Computed values

r2SCAN+SOC gives intermetallic Pd2In3 (space group #164) (uniaxial strain ∥ [0001]: +1.2%) a D(E) averaged from about 0.2 eV below to about 0.2 eV above EF of 0.276 states/eV per atom and a uniaxial stress (tension positive) of 1.571 GPa.
DFT-LDA gives intermetallic SrGa3 (space group #166) a D(E) averaged from about 0.2 eV below to about 0.2 eV above EF of 0.340 states/eV per atom and an average Fermi velocity of 7.707 10⁵ m/s.
WC gives EuGe2-type BaSi2 (-0.75% equibiaxial strain in (0001)) a D(E) averaged from about 0.2 eV below to about 0.2 eV above EF of 0.323 states/eV per atom and an average Fermi velocity of 5.690 10⁵ m/s.
OFR2 gives intermetallic TiCo2In (space group #225) (cell parameters taken from HfCo2In) a D(E) averaged from about 0.2 eV below to about 0.2 eV above EF of 0.454 states/eV per atom, an average Fermi velocity of 3.668 10⁵ m/s, a near-EF spin polarization of 50.18 % and a highest spin magnetic moment among all atomic sites of 0.846 μB.
OFR2 predicts that barium zinc sulfide (Ba2Zn3S5) (space group #65) has a D(E) averaged from about 0.2 eV below to about 0.2 eV above EF of 0.154 states/eV per atom.
r2SCAN-L gives intermetallic AgIn2 (space group #123) a D(E) averaged from about 0.2 eV below to about 0.2 eV above EF of 0.364 states/eV per atom.
GGA-PBEsol gives Zr4SiC2Sb (space group #187) a D(E) averaged from about 0.2 eV below to about 0.2 eV above EF of 0.437 states/eV per atom, a G_Hill of 80.39 GPa, an E_VRH of 205.4 GPa, a stiffness matrix element C11 of 227.3 GPa, a stiffness matrix element C12 of 108.1 GPa and a stiffness matrix element C13 of 114.4 GPa.
r²SCAN predicts that LuTa2Ru3 (space group P4/mmm) has a D(E) averaged from about 0.2 eV below to about 0.2 eV above EF of 0.743 states/eV per atom, a directionally averaged bare plasma frequency of 3.847 eV, a Drude plasma frequency for light polarized in the basal plane of 4.328 eV, an ωp ∥ c of 2.633 eV, a (ρλ)_avg over directions of 13.80 10⁻¹⁶ Ω m² and an in-plane ρλ product of 11.23 10⁻¹⁶ Ω m².